| Formula | Case | Method | Remark | W 4f7/2 BE (vs. E$_F$, one-point calibration to experiment) [eV] | W 4f7/2 binding energy shift relative to the substrate peak [eV] |
|---|---|---|---|---|---|
| W(110) (clean surface) | surface W atom (bonded to 10 W, and to C of the adsorbate; level with the adsorbate-free surface's top heavy atom; one of 3 alike) beside reacted tricarbonyl(2,3-dimethylbutadiene)ruthenium (split into C8H10O2Ru (on W) and CO (on W)), coverage 0.88 per nm² | PBEsol ΔSCF on r2SCAN+rVV10 geometries | its lab check passed, but had no case like this; other products may be lower | 31.12 | -0.27 |